Calculated properties

We ran r2SCAN+rVV10 on the etch step (*C)3SiH + F(g) → (*C)3Si• + HF(g) (F• taking H) on 4H-SiC(0001), with one H on each top Si atom (0.98 nm² cell) (remark: on the hexagonally stacked one of this polytype's two terraces) and found that its theoretical band gap of the thin slab before the reaction step, including surface states is 2.84 eV and its theoretical HOMO–LUMO gap of the thin slab after the step (including surface states, any gaseous product removed) is 1.74 eV.
When a Zn atom (bonded to 5 O; 2.33 Å from the defect) at interstitial H (charge +1; as a hydroxyl; nearest metals Zn at 2.3 Å, In at 2.6 Å, Ga at 2.6 Å, Zn at 2.7 Å and In at 3.0 Å) in a-InGaZnO4 model prepared by cooling at 270 K/ps is calculated with HSE06 on r2SCAN geometries (remark: such values missed their lab check; a learned potential made the glass), the zinc-67 quadrupolar coupling C_Q is 17.4 MHz.
We ran DFT-HSE06 on H on O's site in cubic Sc2O3 (space group Ia-3) (remark: the host's gap may be too narrow; this method missed its lab check) and found that its E(+1/0) - E_VBM is 5.13 eV, its E_CBM - E(+1/0) is 0.59 eV, its E(0/−1) - E_VBM is 5.43 eV and its E_CBM - E(0/−1) is 0.28 eV.
We ran DFT-PBEsol on Mo (space group Im-3m) (in tension along [210], other stresses relaxed) and found that its Cauchy stress at 12.5% tensile strain is 26.2 GPa and its Cauchy stress at 15% tensile strain is 25.5 GPa.